Formula; Symmetry; System; expt.; Theory; Remark; Result
cubic Sb4SiSe8; F-43m; -; -; DFT-r2SCAN; -; volume 29 A^3/atom
cubic MnFeAl2; Fm-3m; -; -; DFT-HSE06; doubtful: it includes the strain energy of another functional's geometry; enthalpy of formation 0.0 eV atom⁻¹
tetragonal Cu8Sb; I4/mmm; -; -; r2SCAN+SOC; -; volume 13 A^3/atom
Bi2Te3-type indium sesquitelluride; -; sheet, number of layers: 1; bulk In2Te3 (α, F-43m): band gap 1.1 eV (298 K); DFT (LDA); -; calculated band gap 0.0 eV
monoclinic Al2Ga3NP4; C2; -; -; TASK; -; hole eff. mass (directional harmonic avg.) 0.381 m0
orthorhombic Lu2InF7; Cmmm; -; -; HSE06+BSE; -; "R(589 nm) 7.451 %; refractive index at a wavelength of 589 nm 1.751"
trigonal ZrTi3Sb2P2; P3m1; -; -; DFT-r2SCAN; -; "cell length a 3.696 Å; unit-cell edge length c 12.74 Å"
orthorhombic Cs2PtCl2Br2; Pmm2; -; -; DFT-HSE06; -; "cell length a 4.865 Å; unit-cell parameter b 7.691 Å; unit-cell edge length c 7.688 Å; density 3.993 g cm⁻³; mean distance to the closest neighbouring atom 2.720 Å; mean nearest-neighbour (NN) separation for chlorine 2.321 Å"
tetragonal La5InTe4; I4/m; neutral Te vacancy, 30-atom simulation cell, with respect to the elemental phases; -; vdW-DF3-opt1; doubtful: it includes the strain energy of another functional's geometry; formation energy 4.4 eV
cubic Au2Al(110) slab; Fm-3m; slab thickness = 12.7 Å; -; DFT-r2SCAN; -; "mean distance to the closest neighbouring atom 2.591 Å; slab thickness d between the centres of the outermost atoms 10.60 Å; minimum distance between any two atoms 2.562 Å"
trigonal RhCu2Al3(11-20) slab; P-3m1; slab thickness = 4.2 Å; -; DFT-HSE06; -; calculated band gap 0.0 eV
hexagonal ScHfPt4In2; P-6m2; neutral In on the Pt site (next to 1 Hf, 3 In, 4 Pt and 3 Sc), 32-atom supercell; -; DFT-HSE06; -; D(E) averaged from about 0.4 eV below to about 0.4 eV above E_F 0.360 states/eV per atom
tetragonal V4Al3; I4/mmm; -; -; DFT-PBEsol; -; volume 14 A^3/atom
NbPd2Al; P4/mmm; Ge substituting for Al, 1 in 8; -; DFT-PBEsol; -; ΔE_sub 1.3 eV
orthorhombic W2VSnS8; Imm2; -; -; HSE06+D3(BJ); -; calculated band gap 0.0 eV
RhTaO4; P2/c; -; -; HSE12s; -; calculated minimum direct band gap 2.984 eV
orthorhombic P4N6O; Pnnm; Se-for-N substitution (3-fold site), sublattice concentration 1/24; -; PBE0; -; "calculated width of the largest electronic gap close to E_F 2.475 eV; calculated E_gap (HOMO-LUMO) 1.660 eV; total spin magnetic moment of the cell 1 Bohr magnetons; largest local spin magnetic moment μ_spin 0.166 Bohr magnetons"
Ir2Co; -; (110) film, approximately 9 Å thick, {100} in cubic notation, with nickel replacing the outermost cobalt; -; DFT-PBEsol; -; "mean distance to the closest neighbouring atom 2.519 Å; thickness t measured between outermost atomic centres 7.385 Å; shortest interatomic distance between a substituted site and the remainder of the film 2.485 Å"
VMoN2; P-6m2; Sb substituting for V, 1 in 9; -; rev-vdW-DF2; doubtful: it includes the strain energy of another functional's geometry; ΔE_sub 7.6 eV
monoclinic Ba2Mg2Ga; C2/c; neutral Ga interstitial, 40-atom simulation cell, with respect to the elemental phases; -; DFT-HSE06; doubtful: it includes the strain energy of another functional's geometry; formation energy 0.3 eV
tetragonal dichromium boride; I4/mcm; F-for-B substitution, sublattice concentration 1/8; -; DFT-PBEsol; -; ΔE_sub 3.5 eV
tetragonal Pt4Ni3Ga(100) slab; I4/mmm; slab thickness = 7.7 Å; -; DFT-PBEsol; -; "mean distance to the closest neighbouring atom 2.557 Å; slab thickness d between the centres of the outermost atoms 6.034 Å; minimum distance between any two atoms 2.525 Å"
RuIrO4; Cmmm; -; -; HISS; -; D(E) averaged from about 0.4 eV below to about 0.4 eV above E_F 0.261 states/eV per atom
hexagonal Co4PdNi(11-20) slab; P-6m2; slab thickness = 3.8 Å; -; DFT-r2SCAN; -; magnetic moment per atom 1.5 Bohr magnetons per atom